| formula | case | theory | a [Å] | length of lattice vector c [Å] | average distance from the impurity site to the 3 nearest atoms [Å] | ΔV_atom/V_atom [%] |
|---|---|---|---|---|---|---|
| shandite-type Ni3In2Se2 | substitutional sulfur impurity at the selenium site, 1 out of 8 | DFT (r2SCAN) | 5.415 | 14.07 | 2.142 | -0.755 |